Simulation summary

Crystal & Symmetry & Case & Functional & Result \\
\hline
ZrSnSe4 & - & sheet, +2% uniaxial strain in its plane, at right angles to a shortest lattice vector, other dimensions held & optB88-vdW & mean density of states in a window of roughly ±0.2 eV centred on E_F 0.231 states/eV per atom; E(ε) − E(0) 2.347 meV atom⁻¹; 2D uniaxial stress σ (positive in tension) 0.955 N/m \\
tetragonal CaSn2ZnSe4 (calcium tin zinc selenide) & P4mm & at p = 2 GPa & rev-vdW-DF2 & mean density of states in a window of roughly ±0.2 eV centred on E_F 0.211 states/eV per atom \\